According to WC, SrBi2TiO6 (space group P4/mmm) has a magnetization M of 0.19 Bohr magnetons per atom.